Computed values

(11-20)-oriented ordered Sn0.5Ge0.5 surface (space group P63mc, #186), 6.5 Å layer with hydrogen surface passivation by PBE+D3(BJ) (remark: doubtful: it includes the strain energy of another functional's geometry) → surface energy relative to the bulk and H2 molecules 0.555 J/m²
HfZrN2S (space group Cm) by DFT (PBEsol) → hole mass (harmonic mean over directions) 0.465 m_e
(100)-oriented ZrOSe surface (space group P4/nmm, #129), 5.5 Å thick film by DFT (PBEsol) → surface energy 1.1 J/m²
palladium nickel germanide PdNiGe2 (space group Pmm2, #25) by PET-OMat-S (machine-learned potential) → lowest optical phonon at the zone centre (negative if imaginary) 97.61 cm⁻¹